Calculated properties

monoclinic MgPdTe4 in P21/c, No. 14 was studied in DFT (PBEsol), where its enthalpy of formation equals -0.39 eV atom⁻¹.
orthorhombic LiMnNbO4 in Imma, No. 74 was studied in MACE-MPA-0 (machine-learned potential) (remark: not the ground state), where its lowest optical-branch frequency at the BZ center (negative for an imaginary mode) equals -116.2 cm-1.
Within DFT (PBEsol), trigonal In2GaAlN4 in P3m1, No. 156 is found to have a unit-cell parameter a of 3.333 Å, a unit-cell parameter c of 10.94 Å, a crystallographic density D_x of 6.032 g/cm³, an avg. NN distance r_NN of 1.989 Å, a shortest N–X distance (X in the first shell) of 1.887 Å and a maximum first-shell bond length around nitrogen of 2.185 Å.
Within DFT-LDA, KBiTe2 in R-3m is found to have an electron band mass of 0.13 m₀.
Within rigid-ion Morse (force field), alpha-lithium aluminate in R-3m, No. 166 (ε = +2.4% along [1-100], all other strain components zero) (remark: without LO-TO splitting) is found to have a highest-frequency Γ mode without LO–TO splitting of 829 cm-1.
rhombohedral MoMn in R-3m, No. 166 was studied in PW91 (remark: not the ground state), where its net magnetization equals 0.77 μB per atom.
Within PBE+D3, Li3Sb in Fm-3m (on the lattice of Li3Bi) is found to have a calculated electronic band gap of 0.68 eV. Experiment gives unstrained Li3Sb (β, Fm-3m) a band gap of 1.25 eV.
Within DFT (PBEsol), tetragonal TiWRuAl2 in I4mm, No. 107 is found to have a lowest optical-branch frequency at the BZ center (negative for an imaginary mode) of 138.7 cm-1.